Computed values

With MACE-MPA-0 (machine-learned potential), we obtain for L21 Co2FeSi (uniaxial [001] strain of -2.4%) a V/N of 11.0 Å³/atom.
With PET-OMat-S (machine-learned potential), we obtain for Mg2SiGeP3Bi (#1) an E_f of -0.21 eV/atom.